[Pollmann-Büttner model on r2SCAN+rVV10, with the ions' screening] BaS3 [P-421m]: binding energy of the direct exciton with the ions' screening = 0.1051 eV, radius of the direct exciton with the ions' screening = 7.7 Å